DFT results

According to r2SCAN molecular dynamics, one impact of a neutral 5 eV H atom on NH2/NH-terminated amorphous Si3N4 after structural rearrangement (incident along the normal, aimed at a point 0.1 Å from the highest Si atom, on a line that passes 0.60 Å from H 0.7 Å above the top and 0.66 Å from N at the top, slab at 0 K, at the moment of the greatest force on the projectile) (remark: one trajectory, not a mean; a learned potential made the glass) has a total force on the impinging particle of 6.2 eV/Å, a d(projectile–nearest H) of 0.82 Å, a depth z of the projectile (z = 0 at the topmost host atom, z > 0 below) of -1.08 Å and an E_kin of the projectile of 2.58 eV.
According to r2SCAN molecular dynamics, one impact of a neutral 12 eV H atom on bare Si(100) p(2x2) slab with tilted dimers (incidence along the surface normal, lateral distance 1.79 Å to an Si at the top and 0.84 Å to an Si 1.4 Å below the top, slab temperature 0 K, at peak projectile force) (remark: one trajectory, not a mean) has a total force on the impinging particle of 19.7 eV/Å, a d(projectile–nearest Si) of 1.07 Å and an E_kin of the projectile of 9.49 eV.